We ran DFT (PBE) on neutral $\mathrm{O_{i}}$ in Cu$_{2}$InGaO$_{4}$ (No. 187) (48-atom cell) and found that its displacement d$_{max}$ of the most displaced host atom is 0.192 Å. When neutral $\mathrm{V_{S}}$ (next to 4 W and 2 Zr) in ZrWS$_{2}$ (No. 25) (32-atom cell) is calculated with DFT (PBE), the near-Fermi-level density of states (DOS, window half-width ≈ 0.4 eV) is 0.496 states/eV per atom. We ran r2SCAN meta-GGA on Ru$_{2}$FePb (No. 225) and found that its mean atomic volume is 15.5 Å^3/atom. When a sheet of WMoTe3S is calculated with DFT (PBE) (remark: doubtful), the ionization potential (IP) is 5.12 eV. When a (100)-oriented surface of B19 MoPt (11.2 Å film) is calculated with PBE+SOC, the near-Fermi-level density of states (DOS, window half-width ≈ 0.2 eV) is 0.997 states/eV per atom. We ran DFT-LDA on an ultrathin sheet of SnGeSe$_{2}$ (No. 11) (1 layer) and found that its electron effective mass m* is 0.17 mₑ. We ran PBE+D3 on SrCa$_{3}$O$_{4}$ (No. 12) and found that its calculated direct band gap is 3.752 eV. When $\mathrm{As_{S}}$ (site 3 of 4) in WSSe (No. 156) (1 in 12) is calculated with rev-vdW-DF2 (remark: doubtful: it includes the strain energy of another functional's geometry), the ΔE$_{sub}$ is 2.19 eV.